Ge vacancy in wurtzite-stannite Cu2CdGeS4 (Pmn21) was studied in r²SCAN with HSE06 band edges, where its number of singly occupied orbitals in the +2 charge state equals 0.00, its number of singly occupied orbitals in the +1 charge state equals 1, its number of singly occupied orbitals in the 0 charge state equals 0.00, its number of singly occupied orbitals in the -1 charge state equals 3 and its number of singly occupied orbitals in the -2 charge state equals 2.

Within r²SCAN+rVV10 with HSE06 band edges, Cl on S's site in beta-GeS2 (P21/c) (site 4e at 0.22 0.04 0.38) is found to have a number of singly occupied orbitals in the +1 charge state of 0.00, a number of singly occupied orbitals in the 0 charge state of 1 and a number of singly occupied orbitals in the -1 charge state of 0.00.

A vanadium self-interstitial in α-V2O5 was studied in r²SCAN+rVV10 with HSE06 band edges (remark: further charges may be stable), where its number of singly occupied orbitals in the +5 charge state equals 0.00, its number of singly occupied orbitals in the +4 charge state equals 1, its number of singly occupied orbitals in the +3 charge state equals 2 and its number of singly occupied orbitals in the +2 charge state equals 3.

Vanadium on the calcium site in cubic CaF2 (Fm-3m, cubic) was studied in r²SCAN with HSE06 band edges, where its number of singly occupied orbitals in the +3 charge state equals 0.00, its number of singly occupied orbitals in the +2 charge state equals 1, its number of singly occupied orbitals in the +1 charge state equals 2, its number of singly occupied orbitals in the 0 charge state equals 3 and its number of singly occupied orbitals in the -1 charge state equals 4.

Within r²SCAN+rVV10 with HSE06 band edges, oxygen on the phosphorus site (OP) in triclinic NaP15 (P-1, triclinic) (Wyckoff 2i, at 0.11 0.91 0.35 in direct coordinates) is found to have a number of singly occupied orbitals in the +1 charge state of 0.00, a number of singly occupied orbitals in the 0 charge state of 1 and a number of singly occupied orbitals in the -1 charge state of 0.00.

Within r²SCAN with HSE06 band edges, a vacant gallium site (VGa) in rhombohedral ordered Ga0.5Al0.5F3 (R-3, rhombohedral) is found to have a number of singly occupied orbitals in the +2 charge state of 1, a number of singly occupied orbitals in the -2 charge state of 1 and a number of singly occupied orbitals in the -3 charge state of 0.00.

A vacant silicon site (VSi) in monoclinic Al2Si2O7 (C2/c, monoclinic) was studied in r²SCAN with HSE06 band edges (remark: further charges may be stable), where its number of singly occupied orbitals in the +2 charge state equals 0.00, its number of singly occupied orbitals in the +1 charge state equals 1, its number of singly occupied orbitals in the 0 charge state equals 0.00, its number of singly occupied orbitals in the -2 charge state equals 2, its number of singly occupied orbitals in the -3 charge state equals 1 and its number of singly occupied orbitals in the -4 charge state equals 0.00.

Nitrogen on the oxygen site (NO) in monoclinic AgSO3F (P2_1, monoclinic) (on the 2a site, fractional coordinates 0.06, 0.27, 0.75) was studied in r²SCAN with HSE06 band edges (remark: further charges may be stable), where its number of singly occupied orbitals in the 0 charge state equals 1 and its number of singly occupied orbitals in the -1 charge state equals 0.00.

Within r²SCAN with HSE06 band edges, a nitrogen-on-silicon antisite defect (NSi) in orthorhombic BaSi2O2N2 (Pbcn, orthorhombic) is found to have a number of singly occupied orbitals in the +1 charge state of 0.00, a number of singly occupied orbitals in the -1 charge state of 0.00, a number of singly occupied orbitals in the -2 charge state of 1 and a number of singly occupied orbitals in the -3 charge state of 0.00.

Within r²SCAN with HSE06 band edges, interstitial Be in CdBeSe2 (Pna21) (remark: further charges may be stable) is found to have a number of singly occupied orbitals in the +2 charge state of 0.00, a number of singly occupied orbitals in the +1 charge state of 1 and a number of singly occupied orbitals in the -1 charge state of 1.

Within r²SCAN with HSE06 band edges, Ge on P's site in Cu2P7 (C2/m) (site 8j at 0.12 0.34 0.17) is found to have a number of singly occupied orbitals in the 0 charge state of 1 and a number of singly occupied orbitals in the -1 charge state of 0.00.

An aluminum self-interstitial (Al_i) in orthorhombic ordered Ga0.2Al0.8P (Imm2, orthorhombic) was studied in r²SCAN with HSE06 band edges (remark: further charges may be stable), where its number of singly occupied orbitals in the +3 charge state equals 0.00, its number of singly occupied orbitals in the +2 charge state equals 1 and its number of singly occupied orbitals in the +1 charge state equals 0.00.

Europium on the mercury site (EuHg) in orthorhombic ZnHg2S3 (Cmc2_1, orthorhombic) was studied in r²SCAN with HSE06 band edges, where its number of singly occupied orbitals in the +1 charge state equals 6 and its number of singly occupied orbitals in the 0 charge state equals 7.

Within r²SCAN with HSE06 band edges, interstitial Mo in alpha-Al2O3 (R-3c) is found to have a number of singly occupied orbitals in the -2 charge state of 0.00.

Within r²SCAN with HSE06 band edges, a silicon-on-magnesium antisite defect (SiMg) in wurtz-stannite MgCu2SiSe4 is found to have a number of singly occupied orbitals in the +2 charge state of 0.00, a number of singly occupied orbitals in the +1 charge state of 1, a number of singly occupied orbitals in the 0 charge state of 0.00 and a number of singly occupied orbitals in the -1 charge state of 1.

Silicon on the aluminum site (SiAl) in triclinic AlYBa2Se5 (P-1, triclinic) was studied in r²SCAN+rVV10 with HSE06 band edges, where its number of singly occupied orbitals in the +1 charge state equals 0.00, its number of singly occupied orbitals in the 0 charge state equals 1 and its number of singly occupied orbitals in the -1 charge state equals 0.00.